Simulation summary

* otherwise hydrogen-covered silicon (110) face, band of the bend of SiH bonded to three Si (4 modes per cell) at the reacting site after the step SnH4(g) → SnH3* + H* (at two bonded surface atoms (bare Si and bare Si)), 1.3 nm² cell: PBEsol (remark: not checked against measurements; the product may have lower forms) surface-normal component of the infrared intensity per cell 9.0 km/mol
* rutile TiO2 with 1 W for Ti and 2 N for O in 16 formula units, lowest arrangement found, stress-free, space group Fmm2, the ideal rutile cell's axes a ≤ b, single domain at 0 K and fixed strain: LDA (remark: the same calculation in r2SCAN+rVV10 missed its lab check; functionals disagree over twofold along one direction; the cell is polar, so this may be a frozen ferroelectric's response; undoped rutile TiO2 comes out much too soft) lowest principal static dielectric constant 162, principal static dielectric constant ε<sub>2</sub> (ε<sub>1</sub> ≤ ε<sub>2</sub> ≤ ε<sub>3</sub>) 290, ε<sub>static</sub> (largest eigenvalue) 310
* ferroelectric orthorhombic hafnia, defect pair of an interstitial H atom and substitutional Sc on the Hf site (H<sub>i</sub>–Sc<sub>Hf</sub>), charge -2, C1 symmetry, local vibrational mode: the 2nd highest of 3: r2SCAN fractional contribution of the defect's hydrogen atom to the kinetic energy of the mode 0.97
* amorphous Ga-Zn oxide (Ga:Zn = 1:2), O atom (neighbours Ga at 1.91 Å (which has 4 O), Zn at 1.94 Å (4 O), Zn at 1.99 Å (3 O), Zn at 2.04 Å (4 O); 2.54 Å from the defect) at interstitial H (charge -1; as H on metal; nearest metals Zn at 1.7 Å, Zn at 1.7 Å, Zn at 2.6 Å, Ga at 2.7 Å and Zn at 2.7 Å): r²SCAN ΔSCF (remark: not checked against measurements; a learned potential made the glass; usually not the lowest form at this charge; without the cell's charged background, about 0.2 eV higher per unit of positive charge) O 1s core-level shift (CLS) from the mean O binding energy in the pristine film -0.17 eV
* (La, N) co-substituted perovskite BaZrO<sub>3</sub> (1 La on Ba sites and 1 N on O sites per 8 formula units), lowest arrangement found, stress-free, space group P1, pseudocubic axes a ≤ b ≤ c, single domain at 0 K and fixed strain: PBEsol (remark: the same calculation in r2SCAN+rVV10 missed its lab check; a very soft mode makes the permittivity uncertain along one axis; functionals disagree on whether it's polar; the cell is polar, so this may be a frozen ferroelectric's response) lowest principal static dielectric constant 46.7, principal static dielectric constant ε<sub>2</sub> (ε<sub>1</sub> ≤ ε<sub>2</sub> ≤ ε<sub>3</sub>) 49.2, ε<sub>static</sub> (largest eigenvalue) 74.3
* an adatom of Ca on free-standing monolayer 2H-WSe2: r²SCAN+rVV10 + SOC (remark: such values missed their lab check) transition level ε(2+/+) measured from the VBM -0.13 eV, transition level ε(2+/+) measured down from the CBM 1.54 eV, ε(+2/+1) vs. vacuum -5.22 eV, transition level ε(+/0) measured from the VBM 0.96 eV, transition level ε(+/0) measured down from the CBM 0.45 eV, ε(+1/0) vs. vacuum -4.13 eV
* H<sub>2</sub>* → 2 H* on aluminum/rhodium-terminated RhAl(110) precovered with 8.9 CH<sub>3</sub>* per square nanometre, 1.01 nm² cell: harmonic transition-state theory on RPBE//rev-vdW-DF2 (remark: getting through the layer probably has a higher barrier) log10(k<sub>f</sub>/s⁻¹) at 200 °C 6.1, log10(k<sub>f</sub>/s⁻¹) at 300 °C 6.8, log10(k<sub>f</sub>/s⁻¹) at 400 °C 7.2, log10(k<sub>rev</sub>/s⁻¹) at 300 °C, per site at unit coverages 10.8, log10 of the reactive uptake coefficient at 300 °C, excluding site blocking by the layer -5.7
* ordered Ga<sub>0.75</sub>Al<sub>0.25</sub>P (P-43m), substitutional vanadium on the Al site, an ordered alloy: HSE06 (remark: less sure for a partly filled d or f shell; this method missed its lab check) transition level ε(0/-) measured from the VBM 1.73 eV, transition level ε(0/-) measured down from the CBM 0.56 eV
* rutile cell of 8 TiO<sub>2</sub> formula units with 2 Ti replaced with Sc and 1 O atom removed, lowest arrangement found, (101) film clamped to the lattice of RuO2, space group P1: LDA (remark: not checked against measurements; the film keeps a shear from its dopants' order) in-plane strain imposed via the basal lattice parameter (positive = tensile) -3.60 %, in-plane strain imposed via lattice parameter c (positive = tensile) 1.79 %
* (0001) face of beta-Si<sub>3</sub>N<sub>4</sub> carrying 6.0 NH<sub>2</sub> sites and 6.0 NH sites per nm², band of the antisymmetric Mo-F stretch of F bonded to Mo (mixed with the torsion of NH2 bonded to Si; one mode per cell) at the reacting site after the step N-MoF5* + NH3 → N-MoF4(NH2)* + HF (earlier: MoF6 binds at N-H and loses F as HF; one surface proton had also moved), 1.5 nm² cell: r²SCAN+rVV10 (remark: not checked against measurements; the product may have lower forms; less sure, as it couples to atoms that were held) surface-normal component of the infrared intensity per cell 4.8 km/mol
* Cu (Fm-3m), adsorbed atomic P on the (111) surface, unreconstructed, with the B step (close-packed, with a triangular microfacet), on the vicinal (332) surface with terraces 11.7 Å wide, one P per 7.6 Å of step, with P in the terrace's middle, in an fcc hollow, bonded to 3 Cu of the terrace: PBEsol (remark: converged only to about 0.04 eV) work-function shift Δφ with respect to the clean surface 0.18 eV
* polar o-phase (Pca21) ZrO<sub>2</sub> (001) film with 3 layers of metal ions and vacuum on both sides, polar axis c, with 2 H2O taken up on each face and 1 × (H⁺ taken off on the positive face and H⁺ added on the negative face) per 27 Å² cell: one-shot HSE06 on r²SCAN+rVV10 orbitals and geometries (remark: not checked against measurements; the bare film is only metastable) ΔE<sub>ads</sub> per cell for H<sub>2</sub>O on the clean film (negative for exothermic adsorption) -7.219 eV